DFT results

Compound	Symmetry	Theory	Result
AgScS2	R3m	r²SCAN+rVV10	theoretical density 4.38 g/cm^3; ΔE vs. competing phases 10 meV/atom; energy of cohesion 4.81 eV atom⁻¹
ordered MnGe0.25Si0.75	#4	DFT-r2SCAN	theoretical density 6.40 g/cm^3; ΔE vs. competing phases 67 meV/atom; energy of cohesion 4.10 eV atom⁻¹; density of states at the Fermi energy 0.29 per eV per atom
Th4CN3	#221	DFT-r2SCAN	theoretical density 11.43 g/cm^3; ΔE vs. competing phases 7 meV/atom; energy of cohesion 7.13 eV atom⁻¹; density of states at the Fermi energy 0.39 per eV per atom
silver copper palladium oxide (AgCu3Pd2O6)	#53	DFT-r2SCAN	theoretical density 7.07 g/cm^3; ΔE vs. competing phases 25 meV/atom; energy of cohesion 3.94 eV atom⁻¹
K2YHf2O2N3	#166	DFT-r2SCAN	theoretical density 6.80 g/cm^3; ΔE vs. competing phases 24 meV/atom; energy of cohesion 6.01 eV atom⁻¹
sodium tin sulfide (Na2Sn2S3)	#199	r²SCAN+rVV10	theoretical density 3.72 g/cm^3; ΔE vs. competing phases 55 meV/atom; energy of cohesion 3.48 eV atom⁻¹
Ir2SnSb4Te	Pnnm	DFT-r2SCAN	theoretical density 9.08 g/cm^3; ΔE vs. competing phases 1 meV/atom; energy of cohesion 4.16 eV atom⁻¹
RhTl3 intermetallic	#62	DFT-r2SCAN	theoretical density 12.41 g/cm^3; ΔE vs. competing phases 49 meV/atom; energy of cohesion 2.89 eV atom⁻¹; density of states at the Fermi energy 0.444 per eV per atom
Zn2Ge5N8	#11	DFT-r2SCAN	theoretical density 5.73 g/cm^3; energy of cohesion 4.22 eV atom⁻¹
mercury telluride (HgTe7)	#152	r²SCAN+rVV10	theoretical density 6.78 g/cm^3; ΔE vs. competing phases 6 meV/atom; energy of cohesion 2.29 eV atom⁻¹
hafnium selenide (HfSe4)	#11	rev-vdW-DF2	theoretical density 6.40 g/cm^3; ΔE vs. competing phases 28 meV/atom
NH4LiZnBr4	#33	DFT-r2SCAN	theoretical density 2.87 g/cm^3; ΔE vs. competing phases 0 meV/atom; energy of cohesion 2.96 eV atom⁻¹
ZnGe4Te5	P3m1	r²SCAN+rVV10	theoretical density 6.01 g/cm^3; ΔE vs. competing phases 44 meV/atom; energy of cohesion 3.15 eV atom⁻¹
Fe3Pd2	P4/mmm	DFT-r2SCAN	theoretical density 9.44 g/cm^3; ΔE vs. competing phases 14 meV/atom; energy of cohesion 4.53 eV atom⁻¹; density of states at the Fermi energy 0.63 per eV per atom
calcium iron molybdenum oxide (Ca2FeMo3O12)	#15	r²SCAN+U	theoretical density 4.61 g/cm^3; ΔE vs. competing phases 28 meV/atom
Zr6NbN8	Fm-3m	DFT-PBEsol	theoretical density 6.83 g/cm^3; ΔE vs. competing phases 16 meV/atom; density of states at the Fermi energy 0.28 per eV per atom